Computed values

With HSE, we obtain for CuSc5Se5S3 [Cm] a density of 3.999 g/cm³, a mean nearest-neighbor separation of 2.494 Å, a lattice parameter a of 13.33 Å, a unit-cell edge length b of 7.694 Å, a c lattice constant of 7.746 Å and a lattice angle β of the conventional cell of 125.5 °.
Calculations on a Ga_Si center (next to 1 Ge, 4 Mo, 4 Si and 1 W) in MoW2Ge3Si3 [Fmm2] (1 of 12 replaced) with PET-MAD-S 1.6 (machine-learned potential) yield a substitution energy of 0.5 eV.
With PET-OMat-S+D3(BJ) (machine-learned potential), we obtain for TiRb2BrCl5 [I4mm] an aggregate shear-wave velocity V_S of 1.523 km/s and a θ_D^el of 166.3 K.
Calculations on Bi4Sc5Te [I4/m] with r²SCAN yield a lattice parameter a of 9.461 Å and a c lattice constant of 5.990 Å.
Calculations on a v_Ca^× center in Ir4Ca3Ge4 [I-43m] (33-atom simulation cell) with r²SCAN yield a density of states within about 0.4 eV of the Fermi energy of 0.423 states/eV per atom.
With HSE, we obtain for ordered Zr0.5Ti0.5As [R3m] a theoretical E_gap of 0.0 eV.
With r²SCAN, we obtain for SnAg2Pd3 (010) [Cmmm] (6.1 Å thick film) a mean nearest-neighbor separation of 2.745 Å, a slab thickness between the outermost nuclei of 4.417 Å and a minimum distance between any two atoms of 2.643 Å.
Calculations on ZrNb2Al [P4/mmm] with GGA-PBEsol yield a density of states within about 0.4 eV of the Fermi energy of 0.948 states/eV per atom.